Computed values

Task: estimate the r²SCAN result for Mo₂CuAl₅ (P4/mmm, No. 123).
Answer: adhesion work on the Mg(0001) surface (r2SCAN meta-GGA) 1.81 J/m^2, r2SCAN interface energy with Mg(0001) 0.70 J/m^2 and wetting ratio with the magnesium (0001) surface calculated using the r²SCAN meta-GGA 1.481

Q: What does r²SCAN give for zinc-blende ZnSe (F-43m)?
A: The adhesion work on the Mg(0001) surface (r2SCAN meta-GGA) is 0.53 J/m^2, the r2SCAN interface energy with Mg(0001) is 0.51 J/m^2 and the wetting ratio with the magnesium (0001) surface calculated using the r²SCAN meta-GGA is 0.434.

Q: What does r²SCAN give for Ta2Si (I4/mcm) (partner: Mg(0001), face: (1 0 1))?
A: The adhesion work on the Mg(0001) surface (r2SCAN meta-GGA) is 2.08 J/m^2.

Q: What does r²SCAN give for La₈Ge₅I (I4̄, No. 82)?
A: The adhesion work on the Mg(0001) surface (r2SCAN meta-GGA) is 1.13 J/m^2 and the wetting ratio with the magnesium (0001) surface calculated using the r²SCAN meta-GGA is 0.926.

Task: estimate the r²SCAN result for MgWRh2 (P4/mmm).
Answer: adhesion work on the Mg(0001) surface (r2SCAN meta-GGA) 3.15 J/m^2

Task: estimate the r²SCAN result for Y₅Tl₂Al₂ (Cmce, No. 64) (partner: Mg(0001), face: (1 0 0)).
Answer: adhesion work on the Mg(0001) surface (r2SCAN meta-GGA) 1.41 J/m^2

Q: What does r²SCAN give for La₈Bi₅Te (I4̄, No. 82)?
A: The adhesion work on the Mg(0001) surface (r2SCAN meta-GGA) is 0.92 J/m^2 and the wetting ratio with the magnesium (0001) surface calculated using the r²SCAN meta-GGA is 0.751.

Q: What does r²SCAN give for PrPd₂Si₂ (I4/mmm, No. 139)?
A: The adhesion work on the Mg(0001) surface (r2SCAN meta-GGA) is 1.81 J/m^2, the r2SCAN interface energy with Mg(0001) is 0.15 J/m^2 and the wetting ratio with the magnesium (0001) surface calculated using the r²SCAN meta-GGA is 1.483.

Q: What does r²SCAN give for MgS (F-43m)?
A: The adhesion work on the Mg(0001) surface (r2SCAN meta-GGA) is 0.42 J/m^2, the r2SCAN interface energy with Mg(0001) is 0.86 J/m^2 and the wetting ratio with the magnesium (0001) surface calculated using the r²SCAN meta-GGA is 0.345.

Q: What does r²SCAN give for Sc₆Sn₂O (P3̄m1, No. 164)?
A: The adhesion work on the Mg(0001) surface (r2SCAN meta-GGA) is 1.55 J/m^2 and the wetting ratio with the magnesium (0001) surface calculated using the r²SCAN meta-GGA is 1.271.

Q: What does r²SCAN give for Zr₂Se (P6₃/mmc, No. 194)?
A: The adhesion work on the Mg(0001) surface (r2SCAN meta-GGA) is 0.59 J/m^2.

Q: What does r²SCAN give for manganese mononitride (F4̄3m, No. 216)?
A: The adhesion work on the Mg(0001) surface (r2SCAN meta-GGA) is 2.89 J/m^2 and the wetting ratio with the magnesium (0001) surface calculated using the r²SCAN meta-GGA is 2.366.

Q: What does r²SCAN give for FeCo3Al2 (P4/mmm)?
A: The adhesion work on the Mg(0001) surface (r2SCAN meta-GGA) is 2.12 J/m^2, the r2SCAN interface energy with Mg(0001) is 0.94 J/m^2 and the wetting ratio with the magnesium (0001) surface calculated using the r²SCAN meta-GGA is 1.735.